- [Cu(C4H5O6)(H2O)5]+ in water, octahedral, doublet, ligand bound by 1 carboxyl O, protonated at alcohol O ×2 and carboxyl O; ligand, in any protonation state: L-tartrate: ωB97M-V/SMD//B3LYP-D4 with no outer waters WBI(Cu–O_carboxyl) 0.23, min. Cu–O(aqua) Wiberg bond order (WBO) 0.07, Cu–H₂O Wiberg bond order (highest value) 0.18
- [Cu(C2O4)(OH)(H2O)2]− in water, square pyramidal, doublet, ligand bound by 2 carboxyl O; ligand, in any protonation state: oxalate: ωB97M-V/SMD//B3LYP-D4 with no outer waters WBI(Cu–O_carboxyl) 0.20, Cu-OH bond order (Wiberg) 0.31, min. Cu–O(aqua) Wiberg bond order (WBO) 0.06, Cu–H₂O Wiberg bond order (highest value) 0.14
- aqueous-phase [Cu(C2H2O2S)(H2O)3], square pyramidal, doublet, ligand bound by 1 carboxyl O and 1 thiol S; ligand, in any protonation state: thioglycolate: ωB97M-V/SMD//B3LYP-D4 with no outer waters WBI(Cu–O_carboxyl) 0.24, Wiberg bond order from Cu to the ligand's thiol S 0.50, min. Cu–O(aqua) Wiberg bond order (WBO) 0.06, Cu–H₂O Wiberg bond order (highest value) 0.14
- aqueous [Cu(C2H3O2)2(H2O)3], square pyramidal, doublet, ligand bound by 2 carboxyl O; ligand, in any protonation state: acetate: ωB97M-V/SMD//B3LYP-D4 with no outer waters WBI(Cu–O_carboxyl) 0.23, min. Cu–O(aqua) Wiberg bond order (WBO) 0.06, Cu–H₂O Wiberg bond order (highest value) 0.18
- aqueous [Cu(C3H3O4)(H2O)4]⁺, square pyramidal, doublet, ligand bound by 1 carboxyl O, protonated at carboxyl O; ligand, in any protonation state: malonate: ωB97M-V/SMD//B3LYP-D4 with no outer waters WBI(Cu–O_carboxyl) 0.25, min. Cu–O(aqua) Wiberg bond order (WBO) 0.07, Cu–H₂O Wiberg bond order (highest value) 0.20